First-principles data

According to DFT (LDA), the (100) face of intermetallic NiSn2 [Pnma, orthorhombic] (10.1-Å-thick slab) has an average DOS within approximately ±0.2 eV of the Fermi level of 0.644 states/eV per atom.